Computed values

- CH<sub>4</sub>/Cu(111), clean surface, intact molecule, surface coverage 1.14 nm^-2: r2SCAN+rVV10 shortest nonbonded H···Cu distance between adsorbate H and surface Cu 2.84 Å, maximum adsorption-induced C–H bond length change 0.003 Å